{"compound": "Ir1 Sr1", "space_group": "Cmcm", "method": "DFT-r2SCAN", "Ir 5d PDOS per atom integrated over occupied states": 8.3, "centroid of the occupied Ir 5d PDOS (E_F = 0) [eV]": -2.53}
{"compound": "Cl8 Cu1 Mn2 Rb1", "space_group": "P3̄", "method": "r2SCAN+U+rVV10", "Rb 4p PDOS per atom integrated over occupied states": 6.0, "VBM-referenced center of mass of the occupied Rb 4p partial DOS [eV]": -8.96, "Cu 3d PDOS per atom integrated over occupied states": 9.2, "VBM-referenced center of mass of the occupied Cu 3d partial DOS [eV]": -3.32, "Mn 3d PDOS per atom integrated over occupied states": 5.2, "VBM-referenced center of mass of the occupied Mn 3d partial DOS [eV]": -2.88}
{"compound": "Na1 Pa2 Rb3 Te6", "space_group": "C2/m", "method": "r2SCAN+rVV10", "Rb 4p PDOS per atom integrated over occupied states": 6.0, "VBM-referenced center of mass of the occupied Rb 4p partial DOS [eV]": -11.79, "Pa 6d PDOS per atom integrated over occupied states": 2.5, "Pa 5f PDOS per atom integrated over occupied states": 1.8, "VBM-referenced center of mass of the occupied Pa 5f partial DOS [eV]": -0.67, "Te 5s PDOS per atom integrated over occupied states": 1.7}
{"compound": "Al1 In1 Mg4 Pd2", "space_group": "P6̄m2", "method": "DFT-r2SCAN", "Al 3p PDOS per atom integrated over occupied states": 2.9, "centroid of the occupied Al 3p PDOS (E_F = 0) [eV]": -2.51}
{"compound": "Co4 Fe7 Ga1", "space_group": "P1̄", "method": "DFT-r2SCAN", "Ga 4p PDOS per atom integrated over occupied states": 3.0, "centroid of the occupied Ga 4p PDOS (E_F = 0) [eV]": -4.12}
{"compound": "Br6 Ce1 Mg1 Rb1", "space_group": "P3̄1c", "method": "r2SCAN+U", "Rb 4p PDOS per atom integrated over occupied states": 6.0, "VBM-referenced center of mass of the occupied Rb 4p partial DOS [eV]": -10.31, "Ce 5d PDOS per atom integrated over occupied states": 1.6, "Ce 4f PDOS per atom integrated over occupied states": 1.2, "VBM-referenced center of mass of the occupied Ce 4f partial DOS [eV]": -0.13, "Br 4p PDOS per atom integrated over occupied states": 5.5}
{"compound": "In1 Nb6 Te8", "space_group": "P6̄", "method": "DFT-r2SCAN", "In 5s PDOS per atom integrated over occupied states": 1.8, "centroid of the occupied In 5s PDOS (E_F = 0) [eV]": -4.58, "In 5p PDOS per atom integrated over occupied states": 1.3, "Nb 4d PDOS per atom integrated over occupied states": 4.4, "centroid of the occupied Nb 4d PDOS (E_F = 0) [eV]": -2.29, "Te 5s PDOS per atom integrated over occupied states": 1.7}
{"compound": "Mg2 Sc3", "space_group": "P4/mmm", "method": "DFT-r2SCAN", "Sc 3d PDOS per atom integrated over occupied states": 2.0, "centroid of the occupied Sc 3d PDOS (E_F = 0) [eV]": -0.87}
{"compound": "Pu4C2Cl5", "space_group": "Immm", "method": "DFT-r2SCAN", "Pu 6d PDOS per atom integrated over occupied states": 1.6, "centroid of the occupied Pu 6d PDOS (E_F = 0) [eV]": -4.27, "Pu 5f PDOS per atom integrated over occupied states": 5.4, "centroid of the occupied Pu 5f PDOS (E_F = 0) [eV]": -1.13, "C 2p PDOS per atom integrated over occupied states": 3.0, "centroid of the occupied C 2p PDOS (E_F = 0) [eV]": -4.02}
{"compound": "B4 Ca1 Fe4", "space_group": "P4₂/n", "method": "DFT-r2SCAN", "Fe 3d PDOS per atom integrated over occupied states": 6.8, "centroid of the occupied Fe 3d PDOS (E_F = 0) [eV]": -2.56, "B 2p PDOS per atom integrated over occupied states": 2.8, "centroid of the occupied B 2p PDOS (E_F = 0) [eV]": -3.91}
{"compound": "Ga2 Si1 Sr1 Zn1", "space_group": "Imm2", "method": "DFT-r2SCAN", "Zn 3d PDOS per atom integrated over occupied states": 10, "centroid of the occupied Zn 3d PDOS (E_F = 0) [eV]": -7.74, "Ga 4s PDOS per atom integrated over occupied states": 1.2, "centroid of the occupied Ga 4s PDOS (E_F = 0) [eV]": -7.02, "Ga 4p PDOS per atom integrated over occupied states": 2.6, "centroid of the occupied Ga 4p PDOS (E_F = 0) [eV]": -3.56}
{"compound": "Ir1 Sn6 Y2", "space_group": "Cmmm", "method": "DFT-r2SCAN", "Sn 5p PDOS per atom integrated over occupied states": 2.6, "centroid of the occupied Sn 5p PDOS (E_F = 0) [eV]": -2.95}
{"compound": "Ce1 Pm2 Rb3 Se6", "space_group": "C2/m", "method": "r2SCAN+rVV10", "Rb 4p PDOS per atom integrated over occupied states": 6.0, "VBM-referenced center of mass of the occupied Rb 4p partial DOS [eV]": -11.68, "Ce 5d PDOS per atom integrated over occupied states": 1.7, "Ce 4f PDOS per atom integrated over occupied states": 1.2, "VBM-referenced center of mass of the occupied Ce 4f partial DOS [eV]": -0.21, "Pm 5d PDOS per atom integrated over occupied states": 1.8}
{"compound": "Ba2AlCrTe5", "space_group": "Cmc21", "method": "r2SCAN+rVV10", "Ba 5p PDOS per atom integrated over occupied states": 6.0, "VBM-referenced center of mass of the occupied Ba 5p partial DOS [eV]": -13.22, "Al 3p PDOS per atom integrated over occupied states": 1.9, "Cr 3d PDOS per atom integrated over occupied states": 4.8, "VBM-referenced center of mass of the occupied Cr 3d partial DOS [eV]": -2.14, "Te 5s PDOS per atom integrated over occupied states": 1.8}
{"compound": "Al1 Cu1 Ga2 La1", "space_group": "I4̄m2", "method": "DFT-r2SCAN", "Ga 4s PDOS per atom integrated over occupied states": 1.0, "centroid of the occupied Ga 4s PDOS (E_F = 0) [eV]": -6.89, "Ga 4p PDOS per atom integrated over occupied states": 2.4, "centroid of the occupied Ga 4p PDOS (E_F = 0) [eV]": -2.72, "Al 3p PDOS per atom integrated over occupied states": 2.1, "centroid of the occupied Al 3p PDOS (E_F = 0) [eV]": -3.55}
{"compound": "Al3 Ga3 Zn1", "space_group": "P6₃/m", "method": "DFT-r2SCAN", "Al 3p PDOS per atom integrated over occupied states": 2.1, "centroid of the occupied Al 3p PDOS (E_F = 0) [eV]": -4.65}